1. hexagonal La₂O₃ (P-3m1), Ba_La: DFT-r2SCAN Bader charge of the Ba atom in charge state +1 1.52 e, Bader charge of the Ba atom in charge state -1 1.50 e